Simulation summary

- CuCo2Al3 (space group P4/mmm, no. 123): DFT-r2SCAN (remark: without LO-TO splitting) maximum zone-center phonon frequency (no LO-TO splitting) 395 cm-1
- Si7C (space group Amm2, no. 38): DFT-PBEsol (remark: without LO-TO splitting) maximum zone-center phonon frequency (no LO-TO splitting) 627 cm-1
- MgZrIrCo (space group F-43m, no. 216), (110) plane strained biaxially by -1.5%: HSE12 (remark: without LO-TO splitting) maximum zone-center phonon frequency (no LO-TO splitting) 337 cm-1
- TaPt8 (space group I4/mmm), -0.8% uniaxial strain along [100]: DFT-r2SCAN (remark: without LO-TO splitting) maximum zone-center phonon frequency (no LO-TO splitting) 179 cm-1